Calculated properties

| Crystal | Case | Method | Remark | IR intensity per cell with the field normal to the surface [km/mol] |
|---|---|---|---|---|
| a-SiO2 with 4.1 surface OH sites per nm² | band of the symmetric C-H stretch of CH3 bonded to N (4 modes per cell) at the reacting site before the step O-H* + O-Hf(C5H5)(NMe2)2* → (O)2Hf(C5H5)(NMe2)* + HNMe2 (earlier: HfCp(NMe2)3 binds at O-H and loses NMe2 as HNMe2), 1.5 nm² surface cell | r2SCAN+rVV10 | not checked against measurements; one small patch, and a learned potential made the glass | 200 |
| Si(001)-(2×1):H surface | band of the twist of GeH2 bonded to two Si (mixed with the wag of GeH2 bonded to two Si; 2 modes per cell) at the reacting site before the step H* + H* → H2(g) (with one atom from each of two neighbouring top atoms that aren't dimerised (GeH-H and GeH-H); each site atom also has an outer H), 2.4 nm² surface cell | r2SCAN+rVV10 | not checked against measurements; this method's intensities are noisy on Si and Ge, and weak ones by twofold or more | 0.0 |